Simulation summary

DD-r2SCAN gives a complex of a Si-on-Hf substitution and a Si-on-Hf substitution (SiHf–SiHf) in monoclinic HfO2 (space group No. 14) (M_tot = 1 μ_B at q = +1, M_tot = 0 μ_B at q = 0) (remark: from an extrapolated curve; such barriers missed their lab check, and real ones can be far lower) an E_b (Marcus), electron capture, q = +1 of 2.00 eV.

HSE06 gives Hg on Si's site in α-quartz SiO2 (space group P3221) (charge +1, spin 3/2, about C1 symmetry, nucleus: Hg with 2 O at 1.93 to 1.98 Å, part of the defect, 2.49 Å from the atom with the most spin) (remark: a lower, rearranged state exists; the ground state is unsure; the isotropic part lacks core polarization) an isotropic hyperfine constant a_iso of mercury-199 of -267 MHz and an anisotropic ¹⁹⁹Hg hyperfine constant b (A∥ = a + 2b) of -19.0 MHz.

transition-state theory on RPBE//r2SCAN+rVV10 predicts that the reaction Fe(CO)5 → Fe(CO)4* + CO (neutral ligand's displacement) on hydroxylated α-Al2O3(0001), with 15.3 bridging OH per nm² (1.37 nm² cell) (remark: not checked against measurements) has a lg(r/s⁻¹) per free surface site, gas → TS, 1 Torr, 100 °C of -29.4, a lg(r/s⁻¹) per free surface site, gas → TS, 1 Torr, 200 °C of -22.8, a lg(r/s⁻¹) per free surface site, gas → TS, 1 Torr, 300 °C of -18.5 and a lg(r/s⁻¹) per free surface site, gas → TS, 1 Torr, 400 °C of -15.4.

r2SCAN predicts that Si at the Σ5 (310)[001] symmetric tilt grain boundary in bcc W (interstitial dopant, areal concentration 1.26×10¹⁸ m⁻²) has a shortest Si-W contact of 2.39 Å, a net atomic charge of the Si solute from Bader analysis of -0.69 e and an increase in normal expansion over the pure, solute-free grain boundary of 0.11 Å.

rev-vdW-DF2 predicts that the TS geometry for migration of atomic phosphorus into Mo(111) (1.9 P nm⁻², linking the most stable surface site with the most stable site at a depth of 2.15–4.3 Å) (remark: run without spin, though it may be magnetic; the saddle leads to a state with a displaced host atom) has a maximum host-atom displacement Δr_max of 1.02 Å and an energy penalty for host lattice deformation of 4.38 eV.

r2SCAN on HSE06 geometries predicts that a Rh-on-Ga substitution (RhGa) in hexagonal GaN (charge -1, spin 3/2, about C3v symmetry, nucleus: Ga with 4 N at 1.95 Å, 5.19 Å from the atom with the most spin) has an e²qQ/h for ⁶⁹Ga of -0.34 MHz and a N↑ − N↓ in the atom's Voronoi cell of 0.003 electrons.